crystal & space group & system & functional & remark & result \\
\hline
RaCuB2O5 & C2 & Al substituting for Cu, 20% Al & HSE06 hybrid DFT & - & total spin magnetic moment of the cell 3 μB; maximum atom-resolved spin moment 0.753 μB \\
Ti$_4$CrAlN$_2$ & P$\bar{6}$m2, no. 187 & neutral point defect $\mathrm{Cr_{Al}}$, supercell size: 32 atoms & HSE12s & doubtful & total spin magnetic moment of the cell 14.51 μB \\
M'-GdTaO$_4$ & - & point defect $\mathrm{Nb_{Ta}}$, 1 out of 4 & r2SCAN meta-GGA & - & total spin magnetic moment of the cell 28 μB; maximum atom-resolved spin moment 6.750 μB \\
Cu2CdSiS4 & I-42m & Bi substituting for Cd, 1 in 5 & r2SCAN+D3(BJ)-ATM & - & total spin magnetic moment of the cell 1 μB; maximum atom-resolved spin moment 0.314 μB \\
B20 FeSi & - & point defect $\mathrm{Zn_{Si}}$, 1 out of 16 & r2SCAN+rVV10 & doubtful: the moment doesn't fit the electron count, so bands are partly filled on this k-mesh & total spin magnetic moment of the cell 19.56 μB; maximum atom-resolved spin moment 1.849 μB \\
Zn$_3$STe$_2$ & C222, no. 21 & point defect $\mathrm{Al_{Zn}}$ (next to 4 Te), 1 out of 12 & r2SCAN meta-GGA & doubtful & total spin magnetic moment of the cell 0.176 μB; maximum atom-resolved spin moment 0.031 μB \\
Ti$_4$AlN$_3$ & P6$_3$/mmc, no. 194 & point defect $\mathrm{S_{N}}$ (site 2 of 2), dopant: S, 4.17% & HSE06 hybrid DFT & doubtful & total spin magnetic moment of the cell 0.500 μB; maximum atom-resolved spin moment 0.101 μB \\
Sr$_2$Fe$_2$OS$_2$F$_2$ & I4/mmm, no. 139 & neutral point defect $\mathrm{O_{i}}$, supercell size: 36 atoms & r2SCAN meta-GGA & doubtful & total spin magnetic moment of the cell 31.68 μB \\
RbScIn2Cl6 & R3 & Pb substituting for In (site 2 of 2), 1 in 6 & DFT (PBEsol) & - & total spin magnetic moment of the cell 1 μB; maximum atom-resolved spin moment 0.339 μB \\
AlBN$_2$ & P$\bar{4}$m2, no. 115 & neutral point defect $\mathrm{V_{N}}$ (next to 4 Al), supercell size: 32 atoms & LAK & - & total spin magnetic moment of the cell 1 μB; maximum atom-resolved spin moment 0.063 μB \\
scrutinyite (PbO$_2$) & - & point defect $\mathrm{Al_{Pb}}$, 1 out of 8 & AM05 & - & total spin magnetic moment of the cell 1.071 μB; maximum atom-resolved spin moment 0.399 μB \\
H-type La$_2$Si$_2$O$_7$ & P$\bar{1}$, no. 2 & neutral point defect $\mathrm{V_{Si}}$ (site 1 of 4), supercell size: 44 atoms & DFT-LDA & - & total spin magnetic moment of the cell 1.996 μB; maximum atom-resolved spin moment 0.758 μB \\